Q: What does r2SCAN give for monoclinic Mg4Ag2Ga5 [P2/m]?
A: The L* (CIELAB colour) is 92, the CIELAB a* (+ red, − green) is -1, the b* value is 2 and the chroma in the CIE L*a*b* colour space is 2.

Task: estimate the r2SCAN result for tetragonal Sr2YPd4Ge3 [P-4m2].
Answer: L* (CIELAB colour) 76, CIELAB a* (+ red, − green) 1, b* value 7 and chroma in the CIE L*a*b* colour space 7

Q: What does r2SCAN give for rhombohedral In2Ta3S6 [R32]?
A: The L* (CIELAB colour) is 62, the CIELAB a* (+ red, − green) is 7, the b* value is -11 and the chroma in the CIE L*a*b* colour space is 13.

Task: estimate the r2SCAN result for orthorhombic NiAg2Zn3 [Cmmm].
Answer: L* (CIELAB colour) 77, CIELAB a* (+ red, − green) 9, b* value 1 and chroma in the CIE L*a*b* colour space 9

Task: estimate the r2SCAN result for Zr2N [P-3m1].
Answer: L* (CIELAB colour) 75, CIELAB a* (+ red, − green) 2, b* value 4 and chroma in the CIE L*a*b* colour space 4

Q: What does r2SCAN give for tetragonal TaRhGa2 [P4/mmm]?
A: The L* (CIELAB colour) is 79, the CIELAB a* (+ red, − green) is -3, the b* value is 7 and the chroma in the CIE L*a*b* colour space is 8.

Q: What does r²SCAN+rVV10 give for K4Sb3 [Cmcm]?
A: The L* (CIELAB colour) is 60, the CIELAB a* (+ red, − green) is -2, the b* value is 10 and the chroma in the CIE L*a*b* colour space is 10.

Task: estimate the r2SCAN result for MgPt6Sb [P4/mmm].
Answer: L* (CIELAB colour) 84, CIELAB a* (+ red, − green) -5, b* value 4 and chroma in the CIE L*a*b* colour space 7

Task: estimate the r2SCAN result for monoclinic ScZn11Ge [C2/m].
Answer: L* (CIELAB colour) 87, CIELAB a* (+ red, − green) 0.00, b* value -1 and chroma in the CIE L*a*b* colour space 1

Task: estimate the r2SCAN result for Ni5Zn4Al [P4/mmm].
Answer: L* (CIELAB colour) 79, CIELAB a* (+ red, − green) 0.00, b* value 16 and chroma in the CIE L*a*b* colour space 16

Q: What does r2SCAN give for tetragonal Sc2Mo [P4/nmm]?
A: The L* (CIELAB colour) is 76, the CIELAB a* (+ red, − green) is -1, the b* value is 2 and the chroma in the CIE L*a*b* colour space is 2.

Task: estimate the r2SCAN result for tetragonal PdPt3Zn4 [I4/mmm].
Answer: L* (CIELAB colour) 80, CIELAB a* (+ red, − green) 0.00, b* value 6 and chroma in the CIE L*a*b* colour space 6

Q: What does r²SCAN+U give for LuPu2O4 [Fd-3m]?
A: The L* (CIELAB colour) is 48, the CIELAB a* (+ red, − green) is -2, the b* value is 9 and the chroma in the CIE L*a*b* colour space is 9.

Q: What does r2SCAN give for tetragonal BaAuGe3 [I4mm]?
A: The L* (CIELAB colour) is 79, the CIELAB a* (+ red, − green) is 3, the b* value is -1 and the chroma in the CIE L*a*b* colour space is 3.

Q: What does r2SCAN give for Al2SbO6 [P42/mnm]?
A: The L* (CIELAB colour) is 27, the CIELAB a* (+ red, − green) is 9, the b* value is 0.00 and the chroma in the CIE L*a*b* colour space is 9.

Task: estimate the r2SCAN result for hexagonal Er2Ni12P7 [P-6].
Answer: L* (CIELAB colour) 73, CIELAB a* (+ red, − green) 1, b* value 6 and chroma in the CIE L*a*b* colour space 6